formula, system, functional, remark, result
a-InZnO (In:Zn = 1:3), "Zn atom (neighbours O at 1.97, 1.98, 1.99 and 2.04 Å; H at 1.76 Å; nearest metal Zn at 2.77 Å; 1.76 Å from the defect) at interstitial H (charge 0; as H on metal; nearest metals Zn at 1.8 Å, Zn at 1.8 Å, Zn at 2.4 Å, Zn at 3.0 Å and Zn at 3.1 Å)", DFT-r2SCAN, a learned potential made the glass; the structure isn't a minimum in HSE06; this form is never the stable one in HSE06, integrated s spin density within the atom's PAW sphere -0.012 electrons; p component of the local spin magnetization in the PAW sphere -0.006 electrons; local d spin magnetization in the PAW sphere 0.080 electrons
a-InGaZnO4 cooled at a rate of 270 × 10¹² K/s, "O atom (neighbours Ga at 1.86 Å (which has 4 O), In at 2.12 Å (5 O), In at 2.13 Å (3 O); 2.79 Å from the defect) at an O vacancy holding one H (charge 0; as H on metal; the missing O was bonded to 2 In, 1 Ga and 1 Zn; nearest metals Ga at 1.8 Å, Zn at 1.8 Å, In at 2.3 Å, In at 3.5 Å and In at 3.6 Å)", LAK on r2SCAN geometries, a learned potential made the glass; this form is never the stable one in HSE06, integrated s spin density within the atom's PAW sphere 0.004 electrons; p component of the local spin magnetization in the PAW sphere 0.051 electrons
a-GaZnO (Ga:Zn = 5:1), "Ga atom (neighbours O at 1.88, 1.89, 1.89 and 1.89 Å; nearest metal Ga at 2.99 Å; 1.97 Å from the defect) at an O vacancy (charge +1; the missing O was bonded to 3 Ga; nearest metals Ga at 1.8 Å, Ga at 2.0 Å, Ga at 2.3 Å, Ga at 3.2 Å and Ga at 3.7 Å)", LAK on r2SCAN geometries, a learned potential made the glass; this form is never the stable one in HSE06, integrated s spin density within the atom's PAW sphere 0.011 electrons; p component of the local spin magnetization in the PAW sphere 0.011 electrons; local d spin magnetization in the PAW sphere 0.007 electrons
a-GaZnO (Ga:Zn = 1:1), "Ga atom (neighbours O at 1.83, 1.84, 1.85 and 1.87 Å; nearest metal Ga at 3.06 Å; 4.98 Å from the defect) at an O vacancy holding one H (charge 0; as H on metal; the missing O was bonded to 2 Ga and 1 Zn; nearest metals Zn at 1.8 Å, Ga at 1.9 Å, Ga at 2.1 Å, Zn at 3.4 Å and Ga at 3.5 Å)", HSE06 on r2SCAN geometries, a learned potential made the glass; this form is never the stable one in HSE06, integrated s spin density within the atom's PAW sphere 0.003 electrons; p component of the local spin magnetization in the PAW sphere 0.003 electrons; local d spin magnetization in the PAW sphere 0.001 electrons
amorphous In-Ga-Zn-O (In:Ga:Zn = 1:4:1), "Ga atom (neighbours O at 1.91, 1.91, 1.94, 1.98 and 2.00 Å; nearest metal Ga at 2.91 Å; 4.72 Å from the defect) at an O vacancy (charge +1; the missing O was bonded to 3 Ga; nearest metals Ga at 1.8 Å, Ga at 2.0 Å, Ga at 2.2 Å, Ga at 3.1 Å and Zn at 3.1 Å)", DFT-r2SCAN, a learned potential made the glass; it may ionize in a larger cell; this form is never the stable one in HSE06, integrated s spin density within the atom's PAW sphere 0.009 electrons; p component of the local spin magnetization in the PAW sphere 0.005 electrons; local d spin magnetization in the PAW sphere 0.001 electrons
amorphous In-Ga-Zn-O (In:Ga:Zn = 1:3:6), "O atom (neighbours Zn at 1.91 Å (which has 3 O), Zn at 1.95 Å (4 O), Zn at 1.98 Å (4 O), Zn at 2.02 Å (4 O); H at 2.30 Å; 2.3 Å from the defect) at interstitial H (charge 0; as H on metal; nearest metals Zn at 1.8 Å, Zn at 1.8 Å, Ga at 2.4 Å, Ga at 2.7 Å and Zn at 3.0 Å)", HSE06 on r2SCAN geometries, a learned potential made the glass; the structure isn't a minimum in HSE06; this form is never the stable one in HSE06, integrated s spin density within the atom's PAW sphere 0.006 electrons; p component of the local spin magnetization in the PAW sphere 0.154 electrons
amorphous Ga2O3, "O atom (neighbours Ga at 1.78 Å (which has 4 O), Ga at 1.78 Å (3 O); 3.3 Å from the defect) at an O vacancy (charge +1; the missing O was bonded to 4 Ga; nearest metals Ga at 1.7 Å, Ga at 2.1 Å, Ga at 2.2 Å, Ga at 2.3 Å and Ga at 3.3 Å)", DFT-r2SCAN, a learned potential made the glass; this form is never the stable one in HSE06, integrated s spin density within the atom's PAW sphere 0.003 electrons; p component of the local spin magnetization in the PAW sphere 0.053 electrons
amorphous In-Ga-Zn-O (In:Ga:Zn = 3:1:1), "In atom (neighbours O at 2.08, 2.12, 2.22 and 2.33 Å; nearest metal Zn at 3.25 Å; 2.24 Å from the defect) with the most spin in its sphere at an O vacancy (charge +1; the missing O was bonded to 4 In; nearest metals In at 2.2 Å, In at 2.2 Å, In at 2.3 Å, In at 2.3 Å and Ga at 3.8 Å)", DFT-r2SCAN, a learned potential made the glass; it may ionize in a larger cell; this form is never the stable one in HSE06, integrated s spin density within the atom's PAW sphere 0.126 electrons; p component of the local spin magnetization in the PAW sphere 0.090 electrons; local d spin magnetization in the PAW sphere 0.001 electrons
a-InGaO (In:Ga = 2:1), "In atom (neighbours O at 2.12, 2.13, 2.17 and 2.26 Å; nearest metal In at 3.26 Å; 1.82 Å from the defect) with the most spin in its sphere at an O vacancy (charge +1; the missing O was bonded to 2 In and 1 Ga; nearest metals In at 1.8 Å, In at 2.1 Å, Ga at 2.6 Å, Ga at 3.2 Å and Ga at 3.4 Å)", DFT-r2SCAN, a learned potential made the glass; this form is never the stable one in HSE06, integrated s spin density within the atom's PAW sphere 0.135 electrons; p component of the local spin magnetization in the PAW sphere 0.095 electrons; local d spin magnetization in the PAW sphere 0.002 electrons
amorphous In-Zn oxide (In:Zn = 2:1), "In atom (neighbours O at 2.07, 2.08, 2.11, 2.27 and 2.35 Å; nearest metal In at 2.94 Å; 2.29 Å from the defect) at an O vacancy (charge +1; the missing O was bonded to 4 In; nearest metals In at 2.0 Å, In at 2.3 Å, In at 2.4 Å, In at 2.8 Å and Zn at 3.7 Å)", LAK on r2SCAN geometries, a learned potential made the glass; the structure isn't a minimum in HSE06; it may ionize in a larger cell; this form is never the stable one in HSE06, integrated s spin density within the atom's PAW sphere 0.000 electrons; p component of the local spin magnetization in the PAW sphere 0.001 electrons; local d spin magnetization in the PAW sphere 0.004 electrons
amorphous In-Ga-Zn-O (In:Ga:Zn = 4:1:1), "O atom (neighbours Zn at 1.91 Å (which has 4 O), In at 2.17 Å (6 O), In at 2.21 Å (6 O), In at 2.23 Å (6 O); 2.35 Å from the defect) at interstitial H (charge 0; as H on metal; nearest metals Zn at 2.0 Å, In at 2.2 Å, Zn at 2.6 Å, In at 2.8 Å and In at 3.1 Å)", HSE06 on r2SCAN geometries, a learned potential made the glass; the structure isn't a minimum in HSE06; this form is never the stable one in HSE06, integrated s spin density within the atom's PAW sphere 0.004 electrons; p component of the local spin magnetization in the PAW sphere 0.063 electrons
amorphous In-Ga-Zn-O (In:Ga:Zn = 1:1:2), "O atom (neighbours Zn at 1.95 Å (which has 4 O), Zn at 1.98 Å (4 O), Zn at 1.98 Å (4 O), In at 2.24 Å (4 O); 3.75 Å from the defect) at an O vacancy (charge +1; the missing O was bonded to 2 In and 1 Ga; nearest metals In at 2.1 Å, Ga at 2.5 Å, In at 2.6 Å, Zn at 3.1 Å and In at 4.0 Å)", DFT-r2SCAN, a learned potential made the glass; this form is never the stable one in HSE06, integrated s spin density within the atom's PAW sphere 0.007 electrons; p component of the local spin magnetization in the PAW sphere 0.069 electrons